SevenNet-l3i5 (machine-learned potential) gives Fe$_{5}$Ge$_{3}$ in I4/mcm a lowest optical-branch frequency at the BZ center (negative for an imaginary mode) of 60.34 cm-1.
OFR2 gives PdAu6Sn in I4/mmm a heat of formation of -0.1 eV/atom.